Task: estimate the PBE+D3 result for a (010)-oriented surface of monoclinic InGaAl2Sb4 in Cm (8.8 Å film).
Answer: valence band maximum below the vacuum level 4.57 eV

Task: estimate the HSE06@PBE result for the (10-10) surface of wurtzite GaP in P63mc (10.0 Å film).
Answer: valence band maximum below the vacuum level 5.66 eV
Experiment gives GaP (F-43m) an ionisation energy of 6 eV (approximate).

Q: What does PBEsol give for a (001)-oriented surface of clausthalite (PbSe) (6.1 Å film)?
A: The valence band maximum below the vacuum level is 4.38 eV.

Q: What does PBEsol give for a two-dimensional (2D) nanosheet of WTe2?
A: The valence band maximum below the vacuum level is 4.76 eV.

Q: What does vdW-DF-cx give for a (100)-oriented surface of monoclinic Mg4ZnS5 in C2/m (15.9 Å film)?
A: The valence band maximum below the vacuum level is 4.91 eV.

Task: estimate the LDA result for a (110) film of InAs (about 11 Å thick).
Answer: valence band maximum below the vacuum level 5.05 eV

Task: estimate the PBEsol result for a (11-20)-oriented surface of rhombohedral CdMnSe2 in R3m (4.3 Å film).
Answer: valence band maximum below the vacuum level 4.86 eV

Q: What does PBE give for the (100) surface of GaAlTeO6 in P-421m (6.9 Å film)?
A: The valence band maximum below the vacuum level is 7.74 eV.

Task: estimate the PBE result for a (100)-oriented surface of tetragonal RbCuTe in P4/nmm (7.1 Å film).
Answer: valence band maximum below the vacuum level 3.01 eV

Task: estimate the r²SCAN result for the (11-20) surface of In2Ga2AlP5 in R3m (4.0 Å film).
Answer: valence band maximum below the vacuum level 5.85 eV

Q: What does PBE0@PBE give for a two-dimensional (2D) nanosheet of orthorhombic SnGeSeTe in Pmc2_1 (2 layers) (remark: doubtful)?
A: The valence band maximum below the vacuum level is 4.85 eV.

Task: estimate the PBEsol result for a (10-10)-oriented surface of trigonal ScInGa2O6 in P-3m1 (5.7 Å film).
Answer: valence band maximum below the vacuum level 6.71 eV